Simulation summary

At the r2SCAN+rVV10 with HSE06 band edges level, substitutional Re on the Mg site in Mg₃CdTe₄ (P4̄3m, #215) (chemically ordered alloy) (remark: such peaks were too low in GaN) shows an emission peak if radiative (electron capture at charge +2) of 1.94 eV.

According to r2SCAN+rVV10, the reaction Si-O + CH3OH → Si-OCH3 + H-O of one molecule with one Si-O bond in porous organosilica glass (SiCOH) with Me/Si = 2/3 (simulation cell: Si₂₇C₁₈O₄₅H₅₄) (reacted configuration for one typical 1.61 Å bond, starting first shell of attacked Si: 4 O, of departing O: 2 Si, starting angle at O 143°) (remark: the glass is a bond-switching model) has a distance from the attacked Si to the leaving O of 3.31 Å, a distance from the attacked Si to the molecule's O of 1.63 Å, a distance from the molecule's O to the transferred H of 1.84 Å and a distance from the leaving O to the transferred H of 0.97 Å.